First-principles data

| formula | symmetry | functional | plasma frequency [eV] | rms band velocity at the Fermi level [×10⁵ m/s] | product of resistivity and mean free path [×10⁻¹⁶ Ω m²] | lowest free-carrier plasma energy [eV] | ωp,max [eV] | ρ0λ along the best axis [×10⁻¹⁶ Ω m²] |
|---|---|---|---|---|---|---|---|---|
| Cu1 Ga2 Pd3 | No. 72 | r2SCAN meta-GGA | 5.18 | 7.50 | 14.4 | 4.78 | 5.42 | 13.7 |